DFT results

Within r²SCAN+D3(BJ), mercury on the silver site (site 1 of 3) in triclinic Ag3CsF6 (No. 1) (1 in 9) (remark: doubtful: it includes the strain energy of another functional's geometry) is found to have a substitution energy of -0.75 eV.
Within optPBE-vdW, a (10-11)-oriented hexagonal Fe3Ge surface (9.0 Å film) (remark: doubtful: it includes the strain energy of another functional's geometry) is found to have a surface energy of 2.05 J m⁻².
a (100)-oriented tetragonal AgPd2Sc2 surface (No. 127) (3.7 Å film) was studied in DFT-PBEsol (remark: doubtful), where its density of states N(E) averaged over approximately EF ± 0.2 eV equals 0.832 states/eV per atom.
Within DFT-PBEsol, the (110) surface of AgCu4 (I4/mmm) (3.8 Å film) (remark: doubtful) is found to have a density of states N(E) averaged over approximately EF ± 0.2 eV of 0.411 states/eV per atom.